With r2SCAN+rVV10, we obtain for a (123̄0) slab of Al₁₃AsP₁₀S₃ [#143] (remark: may be polar) a surface energy σ of 1.04 J m-2. With r²SCAN, we obtain for a (001) slab of Al₁₃Ti₅Hf₂ [#123] a surface energy σ of 1.61 J m-2. With r2SCAN+U, we obtain for the (10-1) surface of Be2NiAl2GeO8 [P21/c] a surface energy σ of 1.81 J m-2. With r²SCAN, we obtain for a (211) slab of Ga₃Ir₄Mn [#229] a surface energy σ of 2.05 J m-2. With r2SCAN+rVV10, we obtain for a (110) slab of Be₃Cd₂Se₄S [#36] a surface energy σ of 0.57 J m-2. With r²SCAN, we obtain for a (211) slab of Ag₂ScLi [#225] a surface energy σ of 1.10 J m-2. Calculations on a (101) slab of Zn₄PS₂Cl [#121] with r²SCAN yield a surface energy σ of 0.45 J m-2. Calculations on the (010) surface of CdAl12Sn5O24 [Pm] with r²SCAN (remark: perhaps lowered by a distortion) yield a surface energy σ of 0.98 J m-2. Calculations on a (021) slab of Au₂SiSe₃ [#9] with GGA-PBEsol (remark: perhaps lowered by a distortion) yield a surface energy σ of 0.26 J m-2. Calculations on a (110) slab of CuBaSi [#198] with GGA-PBEsol yield a surface energy σ of 0.78 J m-2. With r²SCAN, we obtain for the (210) surface of CsCl-type RhIn [Pm-3m] a surface energy σ of 1.44 J m-2. Calculations on a (011̄1) slab of Ru₂Zr₈N₅ [#164] with r²SCAN yield a surface energy σ of 1.66 J m-2. Calculations on a (312) slab of AlCu₃Lu₃Si₂ [#36] with r²SCAN yield a surface energy σ of 1.43 J m-2. With r2SCAN+U, we obtain for a (210) slab of Ta₂Mn₂Cu₃O₁₂ [#201] (remark: perhaps lowered by a distortion) a surface energy σ of 1.56 J m-2. Calculations on the (310) surface of Sc4ZrN4 [I4/m] with r²SCAN yield a surface energy σ of 1.48 J m-2. Calculations on a (001) slab of NaCsGeSi₅As₆ [#11] with r²SCAN yield a surface energy σ of 0.25 J m-2.